DFT results

vdW-DF-cx run on LaAu2ZnGa (I-4m2) (remark: doubtful: it relaxed to a cell whose proportions differ from the given one's by over 8%) finished: density of states within about 0.2 eV of the Fermi energy = 0.574 states/eV per atom